We ran HSE06 on r²SCAN geometries on an O atom (bonded to 3 In and 1 Zn; 2.87 Å from the defect) at interstitial H (charge +1; as a hydroxyl; nearest metals Zn at 2.4 Å, Zn at 2.4 Å, In at 2.5 Å, Ga at 2.6 Å and Ga at 2.9 Å) in amorphous InGaZnO4 (cooled at 3 K/ps) (remark: such values missed their lab check; a learned potential made the glass; includes a lasting rearrangement of the glass) and found that its ¹⁷O quadrupolar coupling constant C_Q is 1.09 MHz.